DFT results

According to r2SCAN, Zr3MgN4 in I4/mmm, tetragonal has a cell volume per atom of 11.7 Å^3/atom.